Calculated properties

According to hybrid DFT (HSE06), Nb2WReS8 (space group Pm) (remark: doubtful: it includes the strain energy of another functional's geometry) has a heat of formation of -1.01 eV atom⁻¹.

According to rev-vdW-DF2, La4Se3 (space group No. 166) has a heat of formation of -1.66 eV atom⁻¹.

At the DFT (LDA) level, MgCd2HgTe4 (space group No. 156) (P3m1-ordered, unlike-pair fraction 30%) shows a heat of formation of -0.38 eV atom⁻¹.

According to DFT (r2SCAN), La12AlSn3 (space group No. 123) has a heat of formation of -0.48 eV atom⁻¹.

At the SevenNet-l3i5 (machine-learned potential) level, MgMoMn2B4 (space group No. 47) shows a heat of formation of -0.36 eV atom⁻¹.

According to rSCAN, Rb2AgLuF6 (space group No. 225) (remark: doubtful: it includes the strain energy of another functional's geometry) has a heat of formation of -3.15 eV atom⁻¹.

According to DFT-PBEsol, Ca2OS (space group No. 122) has a heat of formation of -2.42 eV atom⁻¹.

According to DFT (r2SCAN), NbPtIn (space group P-62m) (remark: doubtful: it includes the strain energy of another functional's geometry) has a heat of formation of -0.37 eV atom⁻¹.

At the WC level, CdVF6 (space group No. 225) (FM spin arrangement) shows a heat of formation of -2.52 eV atom⁻¹.

At the DFT (r2SCAN) level, Ti4Mn3Fe (space group P4/mmm) shows a heat of formation of -0.10 eV atom⁻¹.

According to rMS-RPBEl, Zr5Rh4Co (space group No. 123) (remark: doubtful: it includes the strain energy of another functional's geometry) has a heat of formation of -0.67 eV atom⁻¹.

According to DFT-PBEsol, Au4CdHgBr8 (space group Amm2) (remark: doubtful: it relaxed to a cell whose proportions differ from the given one's by over 8%) has a heat of formation of -0.32 eV atom⁻¹.

According to AM05, Mn2Au10AlIn (space group No. 139) (FM spin arrangement) (remark: doubtful: it includes the strain energy of another functional's geometry) has a heat of formation of 0.02 eV atom⁻¹.

At the MS2 level, SnSiC2 (space group No. 25) shows a heat of formation of 0.77 eV atom⁻¹.

At the SCAN level, LaTlInBiSe4 (space group No. 10) (remark: doubtful: it includes the strain energy of another functional's geometry) shows a heat of formation of -0.96 eV atom⁻¹.

According to r²SCAN+rVV10, TaWIrCo5 (space group No. 38) has a heat of formation of -0.08 eV atom⁻¹.